Within rev-vdW-DF2//r²SCAN+rVV10, the reaction Ge2H6(g) → Ge2H5* + H* (dissociative adsorption) at the two atoms of one dimer (bare Si and bare Si) on clean Si(001)-(2×1) (cell cross-section 2.36 nm² parallel to the surface) (remark: not checked against measurements) is found to have a binding energy before reaction (negative if bound) of -0.68 eV and a reaction energy ΔE, separated reactants → product of -2.55 eV.